Computed values

PbMg14FeSi8O32 [P-1] was studied in r2SCAN+U, where its formation energy from the elements equals -3.00 eV per atom.
Within HSE06, melilite-type Ca2CoSi2O7 is found to have a net spin moment of 0.00 μ_B/atom.
Within r2SCAN, Sr8Fe3N8 [C2/m] is found to have a formation energy from the elements of -0.78 eV per atom.
Within DD-RSH-CAM, RbSnF3 [R-3] is found to have a computed Eg (DD-RSH-CAM) of 6.94 eV.
Within HSE06, Sc7NbMo12O48 [P1] is found to have a computed smallest valence-to-conduction band separation at the same k-point of 0.67 eV.
Within r2SCAN, Ca2Ga3Si [Pmm2] is found to have a modulus of rigidity of 47 GPa and an E of 110 GPa.
BaAgIn4 [Cmcm] was studied in r2SCAN, where its formation energy from the elements equals -0.37 eV per atom.
Within r2SCAN, Co3Sn7 [Im-3m] is found to have a bulk modulus B0 of 104 GPa.
Within PBEsol+U, Sr2PaO4 [Pbam] is found to have an ε(0) of 14.4.
Cu2CdSiSe3S [Pmn21] was studied in HSE06, where its computed smallest valence-to-conduction band separation at the same k-point equals 1.82 eV and its computed band gap including spin-orbit coupling equals 1.79 eV.
Within r2SCAN, a Co7Al(331) slab [Fm-3m] is found to have a specific surface energy of 2.58 J m⁻².
Within HSE06+D3, Ag2CdSiTe4 [I-42m] is found to have a net spin moment of 0.00 μ_B/atom.
GaSiTe [R-3m] was studied in G0W0 from r2SCAN (with r2SCAN's spin-orbit coupling added), where its computed direct QP gap (G₀W₀+SOC) equals 1.84 eV and its computed minimum direct gap minus fundamental gap from G0W0 with spin-orbit coupling equals 0.45 eV.
K2Pb(SeO4)2 [R-3m] was studied in r2SCAN+rVV10, where its net spin moment equals 0.00 μ_B/atom.
Within HSE06, NaTlNiF6 [P-31c] is found to have a computed electronic band gap of 3.94 eV.
YMg2Si2 [P-3m1] was studied in r2SCAN, where its bulk modulus B0 equals 63 GPa.
MnCo2Al4 [R-3m] was studied in r2SCAN, where its current spin polarization P (majority minus minority) equals 0.00 %, its ωp,min over all directions equals 1.30 eV, its max. eigenvalue of the ωp tensor equals 4.98 eV, its product of bulk resistivity and electron mean free path equals 15.5 10⁻¹⁶ Ω m², its best-axis ρλ product equals 10.8 10⁻¹⁶ Ω m² and its ρλ along the worst axis equals 140.8 10⁻¹⁶ Ω m².
Co in dilute solid solution in gamma-Nb5Si3 was studied in r2SCAN, where its solution energy of Co relative to its pure element equals 0.48 eV, its enthalpy of solution of Co at saturation equals 0.92 eV and its ΔV per Co atom equals -1.7 Å3.
A P interstitial defect (P_{i}) in Ca5Ni2Sb [I4/mcm] was studied in r2SCAN (remark: with one Ni atom pushed out of its site, with the framework broken), where its P–host binding energy for a single guest atom equals 3.08 eV.
ZnBeSe2 [I-42d] was studied in r2SCAN, where its net spin moment equals 0.00 μ_B/atom.
Within r2SCAN+rVV10, a CsTaN2(112) slab [I-42d] (remark: may be polar) is found to have a specific surface energy of 1.77 J m⁻².
Cs2(NO2)(NO3) [Ima2] was studied in r2SCAN+rVV10, where its formation energy from the elements equals -1.09 eV per atom.
Within r2SCAN+rVV10, SrAlSi [P-6m2] is found to have a bulk modulus B0 of 57 GPa.
Within r2SCAN, a ZrVMo(121) slab [Imma] is found to have an E_vac − EF of 3.79 eV.